{"formula": "amorphous oxide with a metal composition of In:Ga:Zn = 1:1:4", "case": "O atom (bonded to 2 In and 1 Zn; 2.84 Å from the defect) at an O vacancy holding two H (charge +2; as one H on metal and a hydroxyl; the missing O was bonded to 1 In and 3 Zn; nearest metals Zn at 1.9 Å, Zn at 2.0 Å, Zn at 2.4 Å, In at 2.6 Å and Ga at 3.1 Å)", "xc": "r2SCAN", "remark": "not checked against measurements; a learned potential made the glass; without the cell's charged background, about 0.2 eV higher per unit of positive charge; with the core hole its sign may differ", "O 1s BE shift (initial state only) vs. mean O BE of the defect-free film [eV]": 0.19, "initial-state ΔBE(O 1s) vs. the same atom without the defect [eV]": 0.15}
{"formula": "amorphous In-Ga-Zn oxide (In:Ga:Zn = 4:2:3)", "case": "Ga atom (neighbours O at 1.81, 1.87 and 1.91 Å; nearest metal Zn at 2.95 Å; 1.91 Å from the defect) with the most spin in its sphere at an O vacancy (charge +1; the missing O was bonded to 1 In, 1 Ga and 1 Zn; nearest metals Ga at 1.9 Å, Zn at 2.4 Å, In at 2.5 Å, Zn at 2.9 Å and In at 3.5 Å)", "xc": "r2SCAN", "remark": "a learned potential made the glass; it may ionize in a larger cell; this form is never the stable one in HSE06", "l = 0 component of the spin population in the atom's PAW augmentation sphere [electrons]": 0.126, "p spin population ρp inside the atom's PAW sphere [electrons]": 0.109, "d component of the site-projected spin magnetisation (PAW sphere) [electrons]": 0.003}
{"formula": "polar o-ZrO2 with 12.5% of the cations replaced by Te", "case": "0 GPa, Zr28Te4O64 quasirandom supercell, single configuration, single domain, 1-axis on the long axis, 3-axis on the polarization vector as defined from cubic fluorite", "xc": "r2SCAN", "remark": "not checked against measurements", "elastic stiffness C11 [GPa]": 321, "elastic stiffness C22 [GPa]": 325, "elastic stiffness C33 [GPa]": 335, "elastic stiffness C23 [GPa]": 113, "elastic stiffness C13 [GPa]": 100, "elastic stiffness C12 [GPa]": 134}
{"formula": "CH3CHCH3/C49-TiSi2(021) (Si-terminated, a < c < b)", "xc": "optB88-vdW//rev-vdW-DF2", "remark": "the same calculation in rev-vdW-DF2 missed its lab check", "formation energy w.r.t. CH4(g) + H2(g) [eV]": 1.08}
{"formula": "otherwise H-covered Si(110)", "case": "band of the bend of SiH bonded to Ge and two Si (mixed with the bend of SiH bonded to three Si; 2 modes per cell) at the reacting site after the step SiH2Cl2(g) → SiHCl2* + H* (at two bonded surface atoms (bare Ge and bare Ge)), 1.3 nm² cell", "xc": "PBEsol", "remark": "the product may have lower forms", "intensity-weighted mean harmonic frequency [cm^-1]": 587}
{"formula": "oxygen vacancy with incorporated hydrogen near the interface between amorphous Al2O3 and the amorphous InGa3Zn2O8 beneath it", "case": "4.9 angstroms inside the InGa3Zn2O8 (amorphous) from interface 1", "xc": "HISS", "remark": "one site in one model; a lower structure may be missing; the passivant doesn't stay bonded at the defect; includes a wider rearrangement of the stack; its depth differs with its charge; not checked against measurements", "energy of reaction for passivation, atoms referenced to H2 molecules, Fermi energy at midgap of a-InGa3Zn2O8 (negative = exothermic) [eV]": -1.98}
{"formula": "methylated amorphous SiO2 with 2.8 Si-CH3/nm² and 1.4 OH/nm² (model of SiOCH)", "case": "H2 adsorbed on a full inhibitor layer of pivalic acid (bound by tBuCOOH + OH* → C5H9O2* + H2O; 0.7 per nm²), surface cell area 1.45 nm²", "xc": "optB88-vdW//r2SCAN+rVV10", "remark": "r2SCAN+rVV10 missed its lab check on layers' densities and losses; one patch of a glass that a learned potential made; the slab may have a lower form", "adsorption energy for molecular (undissociated) adsorption, negative if favourable [eV]": -0.15}
{"formula": "amorphous HfO2 with 6.7 OH per nm²", "case": "HfCl4 adsorbed on a full inhibitor layer of iodoethane (bound by EtI → C2H5* + I*; 1.7 per nm²), less one molecule per cell,, 1.19 nm² cell", "xc": "r2SCAN+rVV10", "remark": "one patch of a glass that a learned potential made", "shortest distance from the molecule's Cl to the surface's Hf [Å]": 2.71, "shortest distance from the molecule's Hf to the surface's O [Å]": 1.97, "Hf height of the precursor above the pristine layer's top heavy atom [Å]": -2.0, "q_Bader of the adsorbed molecule [e]": -0.19}
{"formula": "substitutional Co impurity at a lattice site 4.2 Å beneath the (0001) surface of Ru", "xc": "rev-vdW-DF2", "remark": "this method missed its lab check on pure metals; a lower magnetic state may have been missed", "E_sub (Co replacing Ru, vs. solid Ru and FM solid Co) [eV]": 0.36}
{"formula": "non-crystalline In-Ga oxide of metal composition In:Ga = 1:5", "case": "O atom (bonded to 4 Ga; to 3 Ga without the defect; 3.39 Å from the defect) at an O vacancy holding one H (charge +1; as H on metal; the missing O was bonded to 3 Ga; nearest metals Ga at 2.0 Å, Ga at 2.2 Å, Ga at 2.7 Å, Ga at 3.0 Å and Ga at 3.3 Å)", "xc": "r2SCAN", "remark": "not checked against measurements; a learned potential made the glass; includes a lasting rearrangement of the glass; without the cell's charged background, about 0.2 eV higher per unit of positive charge; with the core hole its sign may differ", "O 1s BE shift (initial state only) vs. mean O BE of the defect-free film [eV]": 0.01, "initial-state ΔBE(O 1s) vs. the same atom without the defect [eV]": 0.30}
{"formula": "amorphous In-Zn oxide (In:Zn = 1:2)", "case": "In atom (bonded to 6 O at 2.09 to 2.36 Å), defect-free, quenched sample 1", "xc": "r2SCAN with semicore states", "remark": "such values missed their lab check, which had only other elements; a learned potential made the glass", "C_Q(¹¹⁵In) [MHz]": 284}
{"formula": "gaseous AlMe2(OAc)", "case": "name: (acetato)dimethylaluminium", "xc": "ωB97M-V//ωB97X-D3(BJ)", "remark": "the ion is at best metastable", "C 2p AO contribution to the excess-electron MO (optimized anion) [%]": 47, "O 2p AO contribution to the excess-electron MO (optimized anion) [%]": 27, "C 2s AO contribution to the excess-electron MO (optimized anion) [%]": 7, "H 1s AO contribution to the excess-electron MO (optimized anion) [%]": 7, "Al 3p AO contribution to the excess-electron MO (optimized anion) [%]": 6, "fraction of the relaxed anion's excess-electron orbital outside the occupied free-atom shells [%]": 5}
{"formula": "F2 adsorbed on the hydroxylated α-Al2O3 (0001) surface (15.3 bridging OH nm⁻²)", "case": "coverage 0.73 per nm², reacted: split into F (on O) and HF (with H from the surface, unbound), 1 F-F bond opened", "xc": "r2SCAN+rVV10", "remark": "not checked against measurements", "reaction energy for chemisorption from the gas, with reaction at the surface (negative = exothermic) [eV]": -2.36}
{"formula": "wurtzite GaN", "sg": "P63mc", "case": "Na on Ga's site, net spin 2 μB at charge 0 and 1 μB at charge -1", "xc": "DD-r2SCAN", "remark": "from an extrapolated curve; such barriers missed their lab check, and real ones can be far lower", "classical electron capture barrier at charge 0 from the configuration coordinate diagram [eV]": 1.50, "ΔEb for hole capture, q = -1 (classical, from potential energy curves along the configuration coordinate) [eV]": 0.27}
{"formula": "3C-SiC (space group F-43m) doped with 3.0×10²¹ cm⁻³ N occupying 6.25% of the Si sites", "case": "regular array of uncharged dopant atoms, r2SCAN-optimized cell of the undoped host, site point group 3m", "xc": "r2SCAN", "remark": "not checked against measurements", "average relative change in lattice parameter for an unconstrained cell [%]": -0.547, "(Δa/a)/N_dopant [Å³]": -1.81, "calculated change in Eg due only to the lattice strain from the dopants [eV]": -0.011}
{"formula": "amorphous In-Ga-Zn oxide (In:Ga:Zn = 1:2:1)", "case": "O atom (neighbours Ga at 1.80 Å (which has 4 O), Ga at 1.87 Å (4 O), Ga at 1.91 Å (5 O)), defect-free, quenched sample 1", "xc": "LAK ΔSCF on r2SCAN geometries", "remark": "not checked against measurements; a learned potential made the glass", "ΔEB(O 1s) with respect to the pristine-film O average [eV]": 0.93}